r2SCAN+rVV10//rev-vdW-DF2 gives the reaction Cu(acac)2* → Cu(acac)* + acac* on Al-terminated θ-CuAl2(001) precovered with 5.5 C2H5 per nm² (1.83 nm² cell, acac: acetylacetonate) (remark: the same calculation in rev-vdW-DF2 missed its lab check on clean surfaces' barriers; the surface itself rearranges; the layer rearranges into a higher form than its reference, and a lower one may exist; getting through the layer probably has a higher barrier; it binds differently on the clean surface; the clean surface's value is doubtful) an energy of the transition state less that on the clean surface, both relative to the gas of 3.48 eV.
RPBE//rev-vdW-DF2 predicts that the reaction HCOOH* → HCO* + OH* on Ru(0001) precovered with 1.3 PhEt per nm² (1.59 nm² cell, PhEt: ethylbenzene) (remark: the clean surface's cell may differ in width) has an energy of the transition state less that on the clean surface, both relative to the gas of 0.09 eV.
optB88-vdW//rev-vdW-DF2 predicts that the reaction Co(tmeda)Cl2* + Si* → Co(tmeda)Cl* + SiCl* on Co/Si-terminated CoSi(100) precovered with 14.1 Si per nm² (1.56 nm² cell, tmeda: tetramethylethylenediamine) (remark: the same calculation in rev-vdW-DF2 missed its lab check on clean surfaces' barriers; the surface itself rearranges; the clean surface was searched harder than the layer; it binds differently on the clean surface; the clean surface's cell may differ in width) has an energy of the transition state less that on the clean surface, both relative to the gas of 1.68 eV.
r2SCAN+rVV10//rev-vdW-DF2 gives the reaction Ti(N(CH3)2)4* → Ti(N(CH3)2)3* + N(CH3)2* on Si-terminated C54-TiSi2(111) precovered with 8.8 Si per nm² (1.82 nm² cell) (remark: the same calculation in rev-vdW-DF2 missed its lab check on clean surfaces' barriers; the barrier may be far too high, as the path may not begin at the reactant's lowest pose; the search may have missed a lower arrangement of the layer; the clean surface was searched harder than the layer; DFT didn't follow the whole path; it binds differently on the clean surface; the clean surface's cell may differ in width) an energy of the transition state less that on the clean surface, both relative to the gas of 0.84 eV.
r2SCAN+rVV10//rev-vdW-DF2 gives *N2H4 → *NH2NH + *H on (CH3)3CN*-precovered Mo(110), 1.7 (CH3)3CN* nm⁻² (1.75 nm² cell) (remark: the same calculation in rev-vdW-DF2 missed its lab check on clean surfaces' barriers; the clean surface's cell may differ in width) an energy of the transition state less that on the clean surface, both relative to the gas of 0.05 eV.
r2SCAN+rVV10//rev-vdW-DF2 predicts that the reaction Mo((CH3)3CN)2(N(CH3)2)2* → Mo((CH3)3CN)2(N(CH3)2)* + N(CH3)2* on Si-terminated tetragonal MoSi2(112) precovered with 15.7 Si per nm² (1.65 nm² cell) (remark: the same calculation in rev-vdW-DF2 missed its lab check on clean surfaces' barriers; the surface itself rearranges; the layer rearranges into a lower form than its reference; the search may have missed a lower arrangement of the layer; the layer is metastable; the clean surface was searched harder than the layer; it binds differently on the clean surface) has an energy of the transition state less that on the clean surface, both relative to the gas of 0.25 eV.
RPBE//rev-vdW-DF2 gives the reaction Rh(acac)3* → Rh(CH3C(O)CHC(CH2)O)(acac)2* + H* on Rh(111) precovered with 0.6 acac per nm² (1.57 nm² cell, acac: acetylacetonate) an energy of the transition state less that on the clean surface, both relative to the gas of 0.34 eV.
rev-vdW-DF2 predicts that the reaction (Cp)* → cyclo[CCHCHCHCH]* + H* on Si-terminated CoSi2(111) precovered with 2.0 Co(Cp) per nm² (1.49 nm² cell) (remark: this method missed its lab check on clean surfaces' barriers; the clean surface's cell may differ in width) has an energy of the transition state less that on the clean surface, both relative to the gas of -0.02 eV.
rev-vdW-DF2 gives H2_ads → 2 H_ads on Ir(111) (CH2CHCH2 precoverage = 2.9 nm⁻²) (1.03 nm² cell) (remark: this method missed its lab check on clean surfaces' barriers; the saddle is mainly another motion than the bond's breaking; the clean surface's value is doubtful) an energy of the transition state less that on the clean surface, both relative to the gas of 0.04 eV.
RPBE//rev-vdW-DF2 gives the reaction Ni(acac)2* → Ni(CH3C(O)CC(CH3)O)(acac)* + H* on Al/Ni-terminated NiAl(110) precovered with 21.9 Ni per nm² (1.64 nm² cell, acac: acetylacetonate) (remark: the surface itself rearranges; may include the slab's own magnetism; the program warned about an electronic state; it binds differently on the clean surface) an energy of the transition state less that on the clean surface, both relative to the gas of -1.11 eV.